DFT results

formula & case & functional & remark & ⁶⁷Zn quadrupole coupling constant (C_Q) [MHz] & electric-field-gradient (EFG) asymmetry η \\
\hline
InGaZnO$_4$ in the amorphous state & Zn atom (bonded to 4 O; 3.87 Å from the defect) at an O vacancy holding one H (charge -1; as H on metal; the missing O was bonded to 1 In, 1 Ga and 2 Zn; nearest metals Ga at 1.7 Å, Zn at 2.0 Å, Zn at 2.4 Å, In at 3.1 Å and Ga at 3.2 Å) & DFT (r2SCAN) & such values missed their lab check; a learned potential made the glass; it may ionize in a larger cell; metals trap two of the electrons, and in HSE06 such forms are almost never as stable as charge +1 & 21.2 & 0.77 \\